First-principles data

When the reaction [C8H17O3P]H* + MoCl5 → [C8H17O3P]MoCl4* + HCl at a full inhibitor layer of octylphosphonic acid (bound by OctPO3H2 + OH* → PC8H18O3* + H2O; 4.1 per nm²) on a-SiO2 with a surface OH coverage of 4.1 per nm² (1.45 nm² supercell, gas pressure 10 Pa) is calculated with transition-state theory on optB88-vdW//r²SCAN+rVV10 (remark: not checked against measurements; a higher saddle may lie on the way; no saddle was found; one patch of a glass that a learned potential made; the products lie above the transition state; the slab has a lower form; with estimated vibrations), the log10 of the fraction of impinging molecules that react at 400 °C is -10.3.
When the reaction [C6H6N]* + Hf(MeCp)2Me2 → Me* + [C6H6N]Hf(MeCp)2Me (Hf(MeCp)2Me2 = dimethylbis(methylcyclopentadienyl)hafnium) at a full inhibitor layer of aniline (bound by aniline → C6H6N* + ½ H2; 5.4 per nm²) on clean (111) surface of copper (1.48 nm² supercell, gas pressure 10 Pa) is calculated with transition-state theory on rev-vdW-DF2//r²SCAN+rVV10 (remark: not checked against measurements; a surface atom is drawn up, over an unknown barrier; an inhibitor lifts off the surface, over an unknown barrier; an unconfirmed saddle; the separated products may be too high; with estimated vibrations), the log10 of the net rate per site in s⁻¹ at 150 °C, ignoring competing reactions is -17.1, the log10 of the net rate per site in s⁻¹ at 250 °C, ignoring competing reactions is -14.0 and the log10 of the net rate per site in s⁻¹ at 350 °C, ignoring competing reactions is -12.1.